## Ga2O3 in the amorphous state, O atom (bonded to 3 Ga; 2.74 Å from the defect) at an O vacancy with one H 2.9 Å away (charge -1; as H on metal; the missing O was bonded to 3 Ga; the metals nearest to the vacant site are Ga at 1.3 Å, Ga at 1.6 Å, Ga at 2.6 Å, Ga at 3.5 Å and Ga at 3.5 Å)
DFT (r2SCAN) results
remark: not checked against measurements; a learned potential made the glass; metals trap two of the electrons; without the cell's charged background, about 0.2 eV higher per unit of positive charge; with the core hole its sign may differ
initial-state oxygen 1s core-electron binding energy minus its mean value in the film without defects: 0.19 eV
initial-state O 1s core-level binding energy shift relative to the same atom in the defect-free structure: 0.48 eV

## a-Ga-Zn-O (cation ratio Ga:Zn = 1:2), O atom (bonded to 1 Ga and 3 Zn; 3.09 Å from the defect) at interstitial H (charge -1; as a hydroxyl; nearest metals Ga at 2.5 Å, Zn at 2.6 Å, Zn at 2.7 Å, Zn at 2.8 Å and Ga at 2.8 Å)
DFT (r2SCAN) results
remark: not checked against measurements; a learned potential made the glass; metals trap two of the electrons, and in HSE06 such forms are almost never as stable as charge +1; without the cell's charged background, about 0.2 eV higher per unit of positive charge; with the core hole its sign may differ
initial-state oxygen 1s core-electron binding energy minus its mean value in the film without defects: 0.77 eV
initial-state O 1s core-level binding energy shift relative to the same atom in the defect-free structure: 0.08 eV

## a-In-Ga-O (cation ratio In:Ga = 1:1), O atom (bonded to 3 In and 1 Ga; 3.02 Å from the defect) at an O vacancy (charge +2; the missing O was bonded to 2 In and 1 Ga; nearest metals In at 1.9 Å, In at 2.3 Å, Ga at 2.6 Å, Ga at 3.1 Å and In at 3.2 Å)
DFT (r2SCAN) results
remark: not checked against measurements; a learned potential made the glass; without the cell's charged background, about 0.2 eV higher per unit of positive charge; with the core hole its sign may differ
initial-state oxygen 1s core-electron binding energy minus its mean value in the film without defects: -0.73 eV
initial-state O 1s core-level binding energy shift relative to the same atom in the defect-free structure: -0.28 eV

## InGaZnO4 (amorphous, quench rate = 270 K/ps), O atom (bonded to 3 In and 1 Zn; 3.14 Å from the defect) at an O vacancy with one H 3.0 Å away (charge -1; as H on metal; the missing O was bonded to 1 In, 1 Ga and 1 Zn; the metals nearest to the vacant site are Zn at 1.6 Å, In at 2.0 Å, Ga at 2.5 Å, Zn at 3.1 Å and Zn at 3.5 Å)
DFT (r2SCAN) results
remark: not checked against measurements; a learned potential made the glass; it may ionize in a larger cell; metals trap two of the electrons, and in HSE06 such forms are almost never as stable as charge +1; includes a lasting rearrangement of the glass; without the cell's charged background, about 0.2 eV higher per unit of positive charge; with the core hole its sign may differ
initial-state oxygen 1s core-electron binding energy minus its mean value in the film without defects: 0.35 eV
initial-state O 1s core-level binding energy shift relative to the same atom in the defect-free structure: -0.03 eV